compound  system  functional  remark  Ta 4f chemical shift with respect to TaF5 vapour (solid's binding energy from the Fermi level, vapour's from the vacuum level) [eV]  Ta 4f binding energy shift with respect to the average peak position within the electrode without the defect [eV]
monoclinic HfO2(001) between TaN(001) electrodes  Ta atom (bonded to 2 O at 2.07 to 2.11 Å, 4 N at 2.12 to 2.52 Å and 1 Ta at 2.78 Å; bonded to the added O; in the electrode's outer plane) at O on N's site (in the electrode's outer plane) in a stack  LAK ΔSCF on r2SCAN geometries  atoms' shifts narrowly missed their lab check; one small model of the interface; the stack has a lower, rebuilt form  -11.24  0.63